According to r²SCAN+rVV10, ordered BaZr0.5Ti0.5S3 in P21/c has a calculated density of 4.30 g cm⁻³, a signed distance to the hull of all other phases (positive above) of 23 meV/atom and an E_coh per atom of 5.41 eV per atom.

According to r2SCAN, a (10-1)-oriented surface of BiAuO2 in C2/c has a surface energy γ of 0.39 J m⁻².

According to r2SCAN, a (100)-oriented surface of K2BeH4 in Pnma has a surface energy γ of 0.34 J m⁻².

According to r²SCAN+rVV10, CaHf3N4 in R-3m has a net magnetization of 0.00 Bohr magnetons per atom.

At the r2SCAN level, VIr2N in R3m shows a formation energy per atom of -0.61 eV per atom.

According to r²SCAN+D4, Nb3S2 in I4/mmm has an energy per unit area required to peel a layer from the bulk of 26.4 meV/Å² and an exfoliation energy excluding the vdW contribution of 8.9 meV/Å².

At the r²SCAN+rVV10 level, RbInTe2 in C2/c shows a formation energy per atom of -0.87 eV per atom.

At the r²SCAN+U level, Ba16LaCu7TaTe7O48 in Cmmm (remark: the magnetic order is undecided) shows a largest local moment of 0.73 μB, a saturation magnetic polarisation J_s of 0.01 T and an energy of the lowest non-ferromagnetic order relative to the ferromagnetic state of -14 meV per magnetic atom.

When Pd5B2 (C2/c) is measured, the formation enthalpy is -179.3 kJ/mol, or -0.2655 eV/atom (Mn5C2 type). According to r2SCAN, Pd5B2 in C2/c has a formation energy per atom of -0.26 eV per atom.

At the HSEsol level, GdBi7In8S24 in Cm shows a calculated band gap of 2.00 eV.

According to LDA, W16Mo15Ru in Immm has a modulus of rigidity (G) of 140 GPa and an elastic modulus (E) of 367 GPa.

According to RPBE, ErCo3Si2 in Imma (compare: mixture) (remark: 4f levels left out) has a RPBE equilibrium volume of 13.75 Å³ per atom and a ΔE_f (RPBE) of -0.679 eV per atom.

According to r2SCAN, a (001)-oriented surface of La5NSe4 in I4/m has a surface energy γ of 0.52 J m⁻².

In experiments on NbN (phase not stated), the shear modulus is 156 GPa (isotropic average) and the Young's modulus is 493 GPa. According to PBEsol, WC-type NbN in P-6m2 has a modulus of rigidity (G) of 226 GPa and an elastic modulus (E) of 555 GPa.

At the r2SCAN level, copper zinc silicon selenide in I-4 shows a formation energy per atom of -0.49 eV per atom.

At the the study of doping limits (r²SCAN+rVV10, against HSE06's band edges) level, KAc3GeTe3 in P21/m shows an n-type doping limit below the CBM of -0.85 eV and a Fermi-level limit for hole doping, measured upward from the top of the valence band of 0.55 eV.